Computed values

AgZnPS4 in Pna21, Al on Zn's site, in the growth that favours it most by r2SCAN with HSE06 band edges (remark: further charges may be stable) => defect formation energy at the valence band maximum (q = +1) -0.68 eV, defect formation energy at the valence band maximum (q = 0) 1.77 eV, defect formation energy at the valence band maximum (q = -1) 4.21 eV, defect formation energy at the valence band maximum (q = -2) 7.52 eV, defect formation energy at the valence band maximum (q = -3) 10.55 eV
Pb2B2O5 in No. 1, point defect N_O, 1a (0.3, 0.27, 0.84), allowed μ_i giving the lowest defect ΔH_f by r2SCAN with HSE06 band edges => defect formation energy at the valence band maximum (q = +2) 1.18 eV, defect formation energy at the valence band maximum (q = +1) 1.67 eV, defect formation energy at the valence band maximum (q = 0) 2.84 eV, defect formation energy at the valence band maximum (q = -1) 4.52 eV